(0001)-oriented β-Si3N4 with surface concentrations of 6.0 × 10¹⁴ NH2/cm² and 6.0 × 10¹⁴ NH/cm², I atom (no bond to the surface; accepting 3 H bonds from N) of reacted HI (split into I (with no bond to the surface) and H (on N)), coverage 0.67 per nm² / r²SCAN+rVV10 (remark: other products may be lower) / minimum H···A hydrogen-bond distance with this atom as acceptor A and N as donor: 2.35 angstrom / height h above the top non-H atom of the adsorbate-free slab: 2.3 angstrom